Q: What does r²SCAN-L give for MgScPtRh [F-43m]?
A: The mean Fermi velocity is 4.076 10⁵ m/s.

Q: What does WC give for LaPt₃ [#221] (lattice parameters set to LaSn₃ values) (remark: doubtful)?
A: The mean Fermi velocity is 3.189 10⁵ m/s.